- LaEuAg<sub>2</sub>Cu<sub>2</sub>Ge<sub>4</sub> (space group C222, orthorhombic): r²SCAN net magnetization 0.7 μB/atom